Computed values

Compound, Symmetry, Functional, N(E) within ~0.2 eV of E_F [states/eV per atom], Mean Fermi velocity ⟨v_F⟩ [10⁵ m/s]
B2 HfCo, "Pm-3m, #221", PW91, 1.021, 3.519